First-principles data

We ran LAK with a full core hole on r2SCAN geometries on the O atom (of those within 4 Å) whose 1s level changes most at an O vacancy (charge 0) in amorphous InGaZnO_x (In/Ga/Zn molar ratio 1/2/1) (remark: such values missed their lab check; a learned potential made the glass; some sites include a lasting rearrangement of the glass) and found that its site-to-site scatter of the normalized first moment of the O K-edge absorption spectrum (1σ, 32 sites) is 0.26 eV, its O K-edge XAS centroid (528–548 eV, 1 eV broadening, calibrated to the measured ZnO peak), averaged over the 7 sites bonded to 2 Ga and 1 Zn is 538.73 eV, its O K-edge XAS centroid (528–548 eV, 1 eV broadening, calibrated to the measured ZnO peak), averaged over the 3 sites bonded to 2 In and 1 Ga is 538.35 eV, its O K-edge XAS centroid (528–548 eV, 1 eV broadening, calibrated to the measured ZnO peak), averaged over the 4 sites bonded to 1 In and 2 Ga is 538.62 eV, its O K-edge NEXAFS centroid position (528 to 548 eV, broadened by 1 eV, energy axis calibrated on the experimental ZnO peak, mean of the 9 absorbing sites with a first coordination shell of 1 In, 1 Ga and 1 Zn) is 538.57 eV and its O K-edge NEXAFS centroid position (528 to 548 eV, broadened by 1 eV, energy axis calibrated on the experimental ZnO peak, mean of the 3 absorbing sites with a first coordination shell of 1 In, 1 Ga and 2 Zn) is 538.63 eV.